Calculated properties

## IrCu$_4$Ga (Cmmm)
DFT (PBE) results
net spin moment: 0.00 μB/atom

## HgCo$_2$S$_2$ (I4/mmm)
DFT (PBE) results
net spin moment: 0.20 μB/atom

## Ca$_2$SiO$_4$ (Pna2$_1$)
r2SCAN meta-GGA results
net spin moment: 0.00 μB/atom

## La$_3$MgO$_5$Cl (P4/nmm)
r2SCAN meta-GGA results
net spin moment: 0.00 μB/atom

## NaBaSb (P6$_3$/mmc)
r2SCAN+rVV10 results
net spin moment: 0.00 μB/atom

## NdPtSn (Pnma)
r2SCAN meta-GGA results
remark: 4f moments left out
net spin moment: 0.00 μB/atom

## PtSeS (P3m1)
r2SCAN+D4 results
net spin moment: 0.00 μB/atom

## Ag$_2$GeS$_3$ (Cmc2$_1$)
r2SCAN meta-GGA results
net spin moment: 0.00 μB/atom

## TiTcP (P-62m)
DFT (PBE) results
net spin moment: 0.00 μB/atom

## matlockite-type PbBrF
HSE06+D3 results
net spin moment: 0.00 μB/atom

## LaCoCu$_4$ (Cmmm)
r2SCAN meta-GGA results
net spin moment: 0.00 μB/atom

## ReNi$_2$Ir$_2$ (C2/m)
r2SCAN meta-GGA results
net spin moment: 0.00 μB/atom

## MgSc$_2$O$_4$ (Fd-3m)
r2SCAN meta-GGA results
net spin moment: 0.00 μB/atom

## Pd2Tl (Pnma)
r2SCAN meta-GGA results
net spin moment: 0.00 μB/atom

## Ir$_3$Zn (P6$_3$/mmc)
r2SCAN meta-GGA results
net spin moment: 0.00 μB/atom

## Hf$_2$N$_2$Te (P-3m1)
r2SCAN meta-GGA results
net spin moment: 0.00 μB/atom